| formula | symmetry | system | method | remark | result |
|---|---|---|---|---|---|
| triclinic ReTe2 | P-1 | - | r2SCAN+D3(BJ) | - | theoretical bandgap 0.51 eV |
| trigonal Ru3Rh4Co7 | P3m1 | - | GGA-PBEsol | - | bulk elastic modulus 268 GPa |
| tetragonal AuAg2GeSe4 | I-4 | Sb substituting for Ag (Sb_Ag) (site 2 of 2), 1 out of 8 | OFR2 | doubtful: it includes the strain energy of another functional's geometry | ΔE_sub -0.07 eV |
| tetragonal V4Co5 | I4/mmm | - | GGA-PBEsol | - | ΔE_f -0.18 eV atom⁻¹ |
| tetragonal PdTi2Ge2 | P4/mbm | - | r2SCAN meta-GGA | - | ΔE_f -0.64 eV atom⁻¹ |
| HfZr2N | R-3m | (11-20) surface, 8.0 Å film | GGA-PBEsol | - | average DOS within approximately ±0.2 eV of the Fermi level 1.142 states/eV per atom |
| tetragonal SrZn2AlSi | I4mm | - | PET-MAD-S 1.6 (machine-learned potential) | - | ΔE_f -0.33 eV atom⁻¹ |
| Ga2Al3BAs6 | Cm | neutral Al interstitial, 72-atom cell, from the pure elements | r2SCAN+D3(BJ) | doubtful: it includes the strain energy of another functional's geometry | ΔE_f 1.65 eV |
| cubic Li3LaNb4O12 | Im-3 | Bi substituting for Nb (Bi_Nb), 1 out of 8 | BEEF-vdW | - | average DOS within approximately ±0.4 eV of the Fermi level 0.121 states/eV per atom |
| monoclinic HgN2 | C2/m | - | HSE03 | - | theoretical bandgap 0.94 eV |
| hexagonal BaLaAu4 | P6/mmm | (11-20)-oriented surface, 7.1 Å thick layer | r2SCAN meta-GGA | - | mean distance to the closest neighbouring atom 2.967 Å; film thickness measured between the outermost atomic centers 4.902 Å; closest atom–atom distance 2.808 Å |
| trigonal Ga6As5Sb | P3m1 | neutral Ga vacancy (V_Ga) (site 2 of 6), supercell size: 36 atoms | DFT-LDA | doubtful: the moment doesn't fit the electron count, so bands are partly filled on this k-mesh | theoretical E_LUMO − E_HOMO 0.000 eV |
| monoclinic PbZrO3 | P21/c | neutral O vacancy (V_O) (next to 3 Zr), supercell size: 40 atoms | HISS | - | theoretical largest E_g near the Fermi energy 2.307 eV; theoretical E_LUMO − E_HOMO 1.994 eV |
| orthorhombic Pd4Cu5 | Immm | (010)-oriented surface, 8.0 Å thick layer | HISS | - | average DOS within approximately ±0.2 eV of the Fermi level 0.325 states/eV per atom |
| Sn2SiGeN4 | Cm | - | r2SCAN+D3(BJ) | - | static dielectric constant 25.5 |
| Ta4Ir | I4/m | - | r2SCAN meta-GGA | - | V/N 17.2 Å³/atom |
| monoclinic Ca5As4P4 | C2/m | (010)-oriented surface, 18.1 Å thick layer | HISS | - | electron affinity 2.10 eV |
| trigonal TaCrN | P31m | (10-10)-oriented surface, 17.5 Å thick layer | GGA-PBEsol | doubtful: a missing or small moment may come from starting with too little spin, or none | average DOS within approximately ±0.2 eV of the Fermi level 0.758 states/eV per atom |
| trigonal Cu2Al3 | P-3m1 | - | HSE06 hybrid DFT | - | average DOS within approximately ±0.4 eV of the Fermi level 0.195 states/eV per atom |
| monoclinic Mn2TiSe4 | Cm | (010)-oriented surface, 3.5 Å thick layer | GGA-PBEsol | - | highest spin moment of any atom 4.184 Bohr magnetons |
| monoclinic YInSe3 | P21/m | - | HSE06 hybrid DFT | - | theoretical bandgap 2.25 eV |
| monoclinic Ga5AlAs2Sb4 | Cm | neutral Ga on the As site (Ga_As) (next to 4 Ga), supercell size: 36 atoms | r2SCAN meta-GGA | - | theoretical largest E_g near the Fermi energy 0.290 eV; theoretical E_LUMO − E_HOMO 0.000 eV |
| trigonal Ba3ScNb2O9 | P-3m1 | neutral Sc on the Nb site (Sc_Nb), supercell size: 45 atoms | AM05 | doubtful: the average over energy may be far from the value at the Fermi level itself, and can even change the other way | average DOS within approximately ±0.4 eV of the Fermi level 0.146 states/eV per atom |
| rhombohedral Hf3NbN4 | R-3m | (11-20)-oriented surface, 6.3 Å thick layer | r2SCAN meta-GGA | - | mean distance to the closest neighbouring atom 2.145 Å; film thickness measured between the outermost atomic centers 4.986 Å; closest atom–atom distance 2.114 Å |
| tetragonal Mn3CoAl4 | P4/mmm | Cd substituting for Al (Cd_Al) (12-fold site), 1 out of 16 | GGA-PBEsol | - | average DOS within approximately ±0.4 eV of the Fermi level 0.545 states/eV per atom; spin polarisation near the Fermi level -29.73 %; total magnetic moment per cell 27.43 Bohr magnetons; highest spin moment of any atom 2.409 Bohr magnetons |
| trigonal Cu2FeAlO4 | P-3m1 | (11-20)-oriented surface, 5.6 Å thick layer | GGA-PBEsol | - | magnetic moment per atom 0.37 μ_B/atom |
| rhombohedral Na4CdAs2 | R-3m | Sn substituting for As (Sn_As), 1 out of 14 | HSE06 hybrid DFT | doubtful | theoretical largest E_g near the Fermi energy 0.567 eV; theoretical E_LUMO − E_HOMO 0.567 eV |
| monoclinic MgMn2Cl6 | C2/m | neutral Mg vacancy (V_Mg), supercell size: 36 atoms | r2SCAN+rVV10 | not the ground state | total magnetic moment per cell 38 Bohr magnetons; highest spin moment of any atom 4.554 Bohr magnetons |
| monoclinic CsRbSrSn2S4 | Cm | - | optB88-vdW | doubtful: it includes the strain energy of another functional's geometry | excess enthalpy over a mechanical mixture of C2/m Cs2SrSn2S4 and C2/m Rb2SrSn2S4 2.347 meV per atom |
| tetragonal Sc5PdNi4 | P4/mmm | - | GGA-PBEsol | - | average DOS within approximately ±0.2 eV of the Fermi level 0.671 states/eV per atom |
| hexagonal FeCo5 | P-62m | - | GGA-PBEsol | - | average DOS within approximately ±0.2 eV of the Fermi level 1.045 states/eV per atom; spin polarisation near the Fermi level -53.96 %; highest spin moment of any atom 2.398 Bohr magnetons |
| In4HgSeTe2 | P2/m | neutral Se vacancy, 32-atom cell | vdW-DF-cx | - | average DOS within approximately ±0.4 eV of the Fermi level 0.364 states/eV per atom |